First-principles data

otherwise H-passivated Si(110) surface, reaction C2H4(g) → C2H4* (addition to dangling bonds; one C atom bonds to each site) at two top atoms that face each other across a trough (bare Si and bare Si), lateral cell area of 1.25 nm² by transition-state theory on RPBE//r2SCAN+rVV10 (remark: r2SCAN+rVV10 missed its lab check on barriers; the saddle may be that of another motion) => log10(rate/s⁻¹) per free site from the gas at 1 Torr, 400 °C -0.9, log10(rate/s⁻¹) per free site from the gas at 1 Torr, 600 °C -0.1, log10(rate/s⁻¹) per free site from the gas at 1 Torr, 800 °C 0.4, log10(rate/s⁻¹) per free site from the gas at 1 Torr, 1000 °C 0.8
SiO2(101) surface (α-cristobalite) bearing 4.9 OH/nm² as single silanols, reaction Fe(CO)5 → Fe(CO)4* + CO (neutral ligand's displacement), lateral cell area of 1.63 nm² by transition-state theory on ωB97M-V//r2SCAN+rVV10 (remark: not checked against measurements) => log10(rate/s⁻¹) per free site from the gas at 1 Torr, 100 °C -13.6, log10(rate/s⁻¹) per free site from the gas at 1 Torr, 200 °C -10.4, log10(rate/s⁻¹) per free site from the gas at 1 Torr, 300 °C -8.3, log10(rate/s⁻¹) per free site from the gas at 1 Torr, 400 °C -6.8, common logarithm of the rate constant in s⁻¹ for the adsorbed reactant to cross the barrier at 100 °C -8.2, common logarithm of the rate constant in s⁻¹ for the adsorbed reactant to cross the barrier at 200 °C -3.7
GaN(0001) with a 3:1 OH:H2O termination of the top-layer Ga atoms, reaction O-H* + Si2Cl6 → O-Si(SiCl3)Cl2* + HCl (first ligand exchange; SiCl3 = trichlorosilyl), lateral cell area of 1.05 nm² by transition-state theory on r2SCAN+rVV10 (remark: this method missed its lab check on barriers; the polar slab has an unscreened field) => log10(rate/s⁻¹) per free site from the gas at 1 Torr, 100 °C -2.1, log10(rate/s⁻¹) per free site from the gas at 1 Torr, 200 °C -1.8, log10(rate/s⁻¹) per free site from the gas at 1 Torr, 300 °C -1.5, log10(rate/s⁻¹) per free site from the gas at 1 Torr, 400 °C -1.3
hydroxylated rutile SnO2(110) with 4.7 terminal OH and 4.7 bridging OH per nm², reaction O-SnMe3* + H2O → O-SnMe2(OH)* + CH4 (co-reactant's ligand exchange; following O-H* + SnMe4 → O-SnMe3* + CH4; the grafted Sn is bonded to one O of the surface), lateral cell area of 1.29 nm² by transition-state theory on ωB97M-V//r2SCAN+rVV10 (remark: r2SCAN+rVV10 missed its lab check on barriers; other bonds change too; sensitive to the slab's thickness) => log10(rate/s⁻¹) per free site from the gas at 1 Torr, 100 °C -12.2, log10(rate/s⁻¹) per free site from the gas at 1 Torr, 200 °C -9.3, log10(rate/s⁻¹) per free site from the gas at 1 Torr, 300 °C -7.5, log10(rate/s⁻¹) per free site from the gas at 1 Torr, 400 °C -6.2, common logarithm of the rate constant in s⁻¹ for the adsorbed reactant to cross the barrier at 100 °C -9.5, common logarithm of the rate constant in s⁻¹ for the adsorbed reactant to cross the barrier at 200 °C -5.0
Si0.5Ge0.5(100)-(2×1):Cl (one Cl per dimer atom), etch step (*Ge)2SiCl2 + H(g) → (*Ge)SiHCl2 + *Ge• (H• breaking the Si-Ge back bond, from the Si side; once the site has reacted with 1 Cl2), site with one Si initially coordinated to two Cl (2.03, 2.09 Å) and two Ge (2.37, 2.43 Å), cleavage of its 2.43 Å bond, 1.22 nm² surface cell by transition-state theory on HSE06-D3(BJ)//r2SCAN+rVV10 (remark: this method missed its lab check on barriers; a lower path may exist; for an etchant aimed at that atom, though a free one may go elsewhere; includes the strain of a crowded layer; one random arrangement of the alloy; semilocal DFT tends to lower or remove radicals' barriers; the saddle may be that of another motion) => log10(r/s⁻¹) for barrier crossing per vacant site from the gas at 1 Torr and 25 °C 3.8, log10(r/s⁻¹) for barrier crossing per vacant site from the gas at 1 Torr and 250 °C 4.3, log10(r/s⁻¹) for barrier crossing per vacant site from the gas at 1 Torr and 600 °C 4.7
a-Si3N4 surface at coverages of 4.3 nm⁻² for NH2 and 4.3 nm⁻² for NH, etch step (*N)Si(OH)3 + H2O(g) → *NH + Si(OH)4(g) (H2O breaking the last Si-N back bond, with a neighbouring group of the surface as the proton's relay; once the site has reacted with 2 H2O), initial d(Si-O) = 1.62, 1.64, 1.64 Å and d(Si-N) = 1.75 Å at the reacting Si, 1.75 Å bond broken, cell area 1.16 nm² by transition-state theory on r2SCAN+rVV10 (remark: this method missed its lab check on barriers; its edge-sharing tetrahedra may be unusually reactive; one patch of a glass that a learned potential made; one site of one small amorphous model; the surface is metastable, as it has a lower form) => log10(r/s⁻¹) for barrier crossing per vacant site from the gas at 1 Torr and 25 °C -9.3, log10(r/s⁻¹) for barrier crossing per vacant site from the gas at 1 Torr and 250 °C -3.9, log10(r/s⁻¹) for barrier crossing per vacant site from the gas at 1 Torr and 600 °C -0.9, log10 of the rate constant in s⁻¹ for passage from the adsorbed state through the TS at 25 °C -7.9, log10 of the rate constant in s⁻¹ for passage from the adsorbed state through the TS at 250 °C 1.2, log10 of the rate constant in s⁻¹ for passage from the adsorbed state through the TS at 600 °C 6.1
a-Al2O3 with 7.2 F/nm², ligand transfer F* + HI → I* + HF, which hands I to a top Al atom (originally bonded to 2 O and 2 F), A = 1.11 nm² per surface cell by transition-state theory on ωB97M-V//r2SCAN+rVV10 (remark: r2SCAN+rVV10 missed its lab check on barriers; a lower path may exist; one patch of a glass that a learned potential made; the barrier may be largely the molecule's release from another site; the surface is metastable, as it has a lower form) => log10(rate/s⁻¹) per free site, from the gas at 1 Torr and 150 °C -3.2, log10(rate/s⁻¹) per free site, from the gas at 1 Torr and 250 °C -2.2, log10(rate/s⁻¹) per free site, from the gas at 1 Torr and 350 °C -1.4, lg(k/s⁻¹) at 150 °C, reactant already adsorbed 0.7, lg(k/s⁻¹) at 250 °C, reactant already adsorbed 2.9, lg(k/s⁻¹) at 350 °C, reactant already adsorbed 4.4
otherwise clean InN(10-10), reaction H2(g) + CH3* → H* + CH4(g) (exchange with a surface group; the molecule's H atom bonds to the surface group's C atom, and the rest of the molecule stays on the surface) at a surface In atom, a neighbouring N bears H, 1.61 nm² cell by transition-state theory on r2SCAN+rVV10 (remark: not checked against measurements) => log10(rate/s⁻¹) per free site from the gas at 1 Torr, 400 °C -3.6, log10(rate/s⁻¹) per free site from the gas at 1 Torr, 550 °C -2.4, log10(rate/s⁻¹) per free site from the gas at 1 Torr, 700 °C -1.5
Ge(100)-(2×1) with one SH and one H on each dimer, all SH on the same side of the dimer row, etch step (*Ge)2(*GeH)Ge(SH) + HCl(g) → (*Ge)2GeCl(SH) + *GeH2 (HCl breaking the Ge-Ge dimer bond), initial-state site: d(Ge–S) = 2.26 Å, d(Ge–Ge) = 2.45, 2.46, 2.50 Å, cell area 1.28 nm² by transition-state theory on RPBE//r2SCAN+rVV10 (remark: r2SCAN+rVV10 missed its lab check on barriers; a lower path may exist) => log10(rate/s⁻¹) per free site, from the gas at 1 Torr and 25 °C -23.4, log10(rate/s⁻¹) per free site, from the gas at 1 Torr and 250 °C -12.1, log10(rate/s⁻¹) per free site, from the gas at 1 Torr and 600 °C -6.0
2 × 1 H-covered (001) surface of cubic 3C-SiC, reaction SiH2Cl2(g) + H* → SiH2Cl* + HCl(g) (exchange with a surface group; the two bonds swap partners) at a surface Si atom, lateral cell area of 1.52 nm² by transition-state theory on ωB97M-V//r2SCAN+rVV10 (remark: not checked against measurements) => log10(rate/s⁻¹) per free site from the gas at 1 Torr, 1100 °C -6.9, log10(rate/s⁻¹) per free site from the gas at 1 Torr, 1350 °C -5.3, log10(rate/s⁻¹) per free site from the gas at 1 Torr, 1600 °C -4.2, common logarithm of the rate constant in s⁻¹ for the adsorbed reactant to cross the barrier at 1100 °C 2.2
(2×1)-reconstructed diamond(100), dimer atoms each terminated by one F, etch step (*C)2(*CF)CF + HF(g) → (*C)(*CF)CF2 + *CH (HF breaking the C-C back bond), 1.01 nm² slab model by transition-state theory on HSE06-D3(BJ)//r2SCAN+rVV10 with a CCSD(T) cluster correction (remark: r2SCAN+rVV10 missed its lab check on barriers) => log10(r/s⁻¹) for barrier crossing per vacant site from the gas at 1 Torr and 25 °C -123.5, log10(r/s⁻¹) for barrier crossing per vacant site from the gas at 1 Torr and 250 °C -69.4, log10(r/s⁻¹) for barrier crossing per vacant site from the gas at 1 Torr and 600 °C -40.6
AlN(000-1) under H coverage, reaction GaCl(g) + H* → GaHCl* (insertion in a surface bond) at a surface N atom, 3/4 of top-layer atoms capped by H, 1.00 nm² supercell by transition-state theory on RPBE//r2SCAN+rVV10 (remark: not checked against measurements) => log10(r/s⁻¹) per free site from the gas at 1 Torr and 1100 °C -1.2, log10(r/s⁻¹) per free site from the gas at 1 Torr and 1350 °C -0.5, log10(r/s⁻¹) per free site from the gas at 1 Torr and 1600 °C 0.0, lg(k/s⁻¹) for passage over the barrier from the adsorbed state at 1100 °C 7.0, lg(k/s⁻¹) for passage over the barrier from the adsorbed state at 1350 °C 8.0, lg(k/s⁻¹) for passage over the barrier from the adsorbed state at 1600 °C 8.6
clean TiN(111) surface with titanium termination, etch step CHF3(g) → CHF2 (on 3 Ti) + F (on 3 Ti) (CHF3 breaking its C-F bond), A = 0.93 nm² per surface cell by transition-state theory on r2SCAN+rVV10 (remark: not checked against measurements; r2SCAN+rVV10's magnetism here may be an artefact) => log10(rate/s⁻¹) per free site, from the gas at 1 Torr and 25 °C -1.3, log10(rate/s⁻¹) per free site, from the gas at 1 Torr and 250 °C 0.5, log10(rate/s⁻¹) per free site, from the gas at 1 Torr and 600 °C 1.7, lg(k/s⁻¹) at 25 °C, reactant already adsorbed 5.3, lg(k/s⁻¹) at 250 °C, reactant already adsorbed 8.6, lg(k/s⁻¹) at 600 °C, reactant already adsorbed 10.3
hydroxylated anatase TiO2(001) (4.7 terminal OH nm⁻²), reaction O-Ti(OtBu)3* + H2O → O-Ti(OH)(OtBu)2* + tBuOH (co-reactant's ligand exchange; following O-H* + Ti(OtBu)4 → O-Ti(OtBu)3* + tBuOH; the grafted Ti is bonded to one O and one OH of the surface), lateral cell area of 1.28 nm² by transition-state theory on ωB97M-V//r2SCAN+rVV10 (remark: r2SCAN+rVV10 missed its lab check on barriers; the products lie above the transition state) => log10(rate/s⁻¹) per free site from the gas at 1 Torr, 100 °C 3.7, log10(rate/s⁻¹) per free site from the gas at 1 Torr, 200 °C 3.3, log10(rate/s⁻¹) per free site from the gas at 1 Torr, 300 °C 3.0, log10(rate/s⁻¹) per free site from the gas at 1 Torr, 400 °C 2.8, common logarithm of the rate constant in s⁻¹ for the adsorbed reactant to cross the barrier at 100 °C 7.5, common logarithm of the rate constant in s⁻¹ for the adsorbed reactant to cross the barrier at 200 °C 8.6
adsorbate-free InP(111)A in its (2×2) phase, reaction Ga(CH3)3(g) → Ga(CH3)2* + CH3* (dissociative adsorption; Ga(CH3)2 goes to the P atom and CH3 to the In atom) at two bonded surface atoms (bare In and bare P), lateral cell area of 1.80 nm² by transition-state theory on r2SCAN+rVV10 (remark: this method missed its lab check on barriers) => log10(rate/s⁻¹) per free site from the gas at 1 Torr, 400 °C 3.7, log10(rate/s⁻¹) per free site from the gas at 1 Torr, 550 °C 2.9, log10(rate/s⁻¹) per free site from the gas at 1 Torr, 700 °C 2.4, common logarithm of the rate constant in s⁻¹ for the adsorbed reactant to cross the barrier at 400 °C 10.4, common logarithm of the rate constant in s⁻¹ for the adsorbed reactant to cross the barrier at 550 °C 10.6, common logarithm of the rate constant in s⁻¹ for the adsorbed reactant to cross the barrier at 700 °C 10.8